- Ra2PuO2(PO4)2 [C2/m]: r2SCAN+U opposite-spin valence band edge below the VBM 0.03 eV, opposite-spin conduction band edge above the CBM 0.35 eV
- La$_{2}$CoNi$_{3}$Si$_{4}$ [P$\bar{4}$m2, tetragonal]: r²SCAN Ni–Si nearest-neighbor distance 2.32 Å, Co–Si nearest-neighbor distance 2.33 Å, La–Si nearest-neighbor distance 3.17 Å
- ScAu8Zn4 [I4/mmm]: r²SCAN absorption cross section per unit volume of a small sphere in water from 400 to 700 nm 19 μm²/μm³, absorption cross section per unit volume of a small sphere in water from 700 to 1350 nm 2.9 μm²/μm³
- Ru$_{5}$ZnAl$_{6}$ [Immm, orthorhombic]: r²SCAN interband imaginary permittivity ε″ at 0.5 eV 42, interband imaginary permittivity ε″ at 0.75 eV 37, interband imaginary permittivity ε″ at 1 eV 26, interband imaginary permittivity ε″ at 1.25 eV 22, interband imaginary permittivity ε″ at 1.5 eV 21, interband imaginary permittivity ε″ at 2 eV 18